When Hf3Sn (space group P63/mmc) is calculated with r2SCAN+rVV10, the mean atomic volume is 21.2 Å³/atom.
When CaPtSi3 (space group Cmmm, #65) is calculated with DFT-PBEsol, the N(E) within ~0.2 eV of EF is 0.327 states/eV per atom.